DFT results

ThNi<sub>2</sub>Si<sub>2</sub> (I4/mmm, no. 139) by r2SCAN → bulk modulus 160 GPa
Mo<sub>3</sub>Te<sub>2</sub>Se<sub>4</sub> (C2/c, no. 15), temperature: 900, bands: hse06, carriers: electrons, doping: 19 by perturbation theory (r²SCAN) → ε<sub>∞</sub> used in AMSET 13.7